Simulation summary

DFT (r2SCAN) run on FePdMn2N (space group P4/mmm) finished: DOS near EF (about ±0.2 eV) = 0.241 states/eV per atom, DOS spin polarization near EF = -34.29 %, maximum atom-resolved spin moment = 3.237 μ_B
DFT-LDA run on CaCu₄As₂ (space group R3̄m, rhombohedral), +3.6% shear deformation between [112̄0] and [11̄00] finished: DOS near EF (about ±0.2 eV) = 0.201 states/eV per atom
DFT (r2SCAN) run on MgIrLi₂ (space group I4/mmm, tetragonal) (remark: doubtful) finished: DOS near EF (about ±0.2 eV) = 0.459 states/eV per atom, Fermi-surface average of vF = 4.678 10⁵ m/s
AM05 run on MnPdPtNi (space group Pmmm, orthorhombic), at the lattice parameters of MnCoPtNi finished: DOS near EF (about ±0.2 eV) = 0.969 states/eV per atom, DOS spin polarization near EF = 22.35 %, maximum atom-resolved spin moment = 3.180 μ_B
DFT (PBEsol) run on ZrPdAuTl (space group F4̄3m, cubic) finished: DOS near EF (about ±0.2 eV) = 0.416 states/eV per atom, Fermi-surface average of vF = 6.152 10⁵ m/s
hybrid DFT (HSE06) run on V₂In (space group Cmcm, orthorhombic) finished: DOS near EF (about ±0.2 eV) = 0.704 states/eV per atom
DFT (r2SCAN) run on CoB₂PbO₆ (space group R3̄, rhombohedral), at the lattice parameters of CoB₂SnO₆ (remark: doubtful: the cells may be in different spin or electronic states, so their differences needn't come from the stated change) finished: DOS near EF (about ±0.2 eV) = 0.473 states/eV per atom
DFT (PBEsol) run on Ru₂NiAl (space group Fm3̄m, cubic) finished: DOS near EF (about ±0.2 eV) = 1.134 states/eV per atom, Fermi-surface average of vF = 2.769 10⁵ m/s, VRH shear modulus G = 104.2 GPa, E_Hill = 274.1 GPa, C11 = 307.4 GPa, C12 = 217.2 GPa
DFT-LDA run on MAX-phase Zr₂InN, uniaxial [0001] strain of +0.5% finished: DOS near EF (about ±0.2 eV) = 0.408 states/eV per atom
mBEEF run on Mg₄FeSTe₄ (space group I4̄, tetragonal) finished: DOS near EF (about ±0.2 eV) = 0.528 states/eV per atom, DOS spin polarization near EF = -100 %, maximum atom-resolved spin moment = 3.427 μ_B
DFT-LDA run on CaRh₃Ge₂ (space group P6/mmm, hexagonal) (remark: doubtful) finished: DOS near EF (about ±0.2 eV) = 0.314 states/eV per atom
BEEF-vdW run on TaTi₂Se₆ (space group C2/m, monoclinic) finished: DOS near EF (about ±0.2 eV) = 0.472 states/eV per atom
DFT (PBEsol) run on Ca2PtAu (space group Amm2), +2.4% uniaxial strain along [100] finished: DOS near EF (about ±0.2 eV) = 0.355 states/eV per atom, Fermi-surface average of vF = 6.773 10⁵ m/s, applied uniaxial stress (σ > 0 for tension) = 1.449 GPa
DFT (PBEsol) run on Pb₄Ge₃Sn (space group Amm2, orthorhombic), at a pressure of 1 GPa finished: DOS near EF (about ±0.2 eV) = 0.220 states/eV per atom
hybrid DFT (HSE06) run on Pd₂Si (space group P6̄2m, hexagonal), uniaxial [112̄0] strain of +0.75% finished: DOS near EF (about ±0.2 eV) = 0.162 states/eV per atom, strain-induced change in total energy = 0.245 meV per atom, applied uniaxial stress (σ > 0 for tension) = 0.754 GPa
DFT-LDA run on V₅Ge (space group Cmmm, orthorhombic), under biaxial strain of +1.5% in the (100) plane finished: DOS near EF (about ±0.2 eV) = 1.004 states/eV per atom
SOGGA11 run on RuPd₃Ge₄ (space group Pm, monoclinic) finished: DOS near EF (about ±0.2 eV) = 0.358 states/eV per atom
DFT (PBEsol) run on Sr2Pt3LiBi4 (space group P-4m2) finished: DOS near EF (about ±0.2 eV) = 0.388 states/eV per atom
hybrid DFT (HSE06) run on PtIr₂Si₂ (space group P3̄m1, trigonal) finished: DOS near EF (about ±0.2 eV) = 0.242 states/eV per atom
DFT-LDA run on PtCo₃Al₄ (space group P4/mmm, tetragonal) finished: DOS near EF (about ±0.2 eV) = 0.345 states/eV per atom
MGGAC run on ZrCo₂Sb₂ (space group P3̄m1, trigonal) finished: DOS near EF (about ±0.2 eV) = 0.671 states/eV per atom
HISS run on Mo₂Al₃ (space group I4/mmm, tetragonal), under biaxial strain of +2.4% in the (001) plane finished: DOS near EF (about ±0.2 eV) = 0.267 states/eV per atom, strain-induced change in total energy = 17.72 meV per atom, half-trace of the in-plane stress tensor (compression negative) = 7.493 GPa
GAM run on RuAl₅Cu₂ (space group P6̄m2, hexagonal) finished: DOS near EF (about ±0.2 eV) = 0.604 states/eV per atom
DFT (PBEsol) run on Nb₂Sn (space group I4/mmm, tetragonal) finished: DOS near EF (about ±0.2 eV) = 0.501 states/eV per atom, Fermi-surface average of vF = 4.470 10⁵ m/s, VRH shear modulus G = 85.72 GPa, E_Hill = 219.5 GPa, C11 = 250.2 GPa, C12 = 129.7 GPa